Computed values

According to BEEF-vdW, C2 In2 Mn1 Mo3 (space group P3m1) has a near-Fermi-level density of states (DOS, window half-width ≈ 0.2 eV) of 0.606 states/eV per atom, a spin polarization near the Fermi level of -24.12 % and a maximum site-projected spin moment of 2.410 μ_B.
According to AM05, Cu4 Li1 S4 (space group P-3m1) has a near-Fermi-level density of states (DOS, window half-width ≈ 0.2 eV) of 0.281 states/eV per atom.
According to MS-B86bl, Pd1 Pt2 Ta1 (space group Pmmn) has a near-Fermi-level density of states (DOS, window half-width ≈ 0.2 eV) of 0.437 states/eV per atom.
At the GGA-PBEsol level, FeSn4 (space group P4/mcc) (+1% biaxial strain in the (001) plane) shows a near-Fermi-level density of states (DOS, window half-width ≈ 0.2 eV) of 0.464 states/eV per atom and an average in-plane stress (σ_xx + σ_yy)/2 (tensile > 0) of 0.888 GPa.